Calculated properties

[PBEsol] C5SnN8 (space group I-4): V/N = 9 Å3/atom